bare amorphous InGaZnO4 substrate, surface Ga atom (bonded to 4 O, and to Cl of the adsorbate; 2.1 Å below the adsorbate-free surface's top heavy atom) beside intact adsorbed TiCl4, coverage 0.86 per nm²; r2SCAN+rVV10 (remark: one small patch, and a learned potential made the glass); shortest bond length Ga-O: 1.81 Å; longest bond length Ga-O: 1.94 Å; bond length Ga-Cl (to the adsorbate): 2.54 Å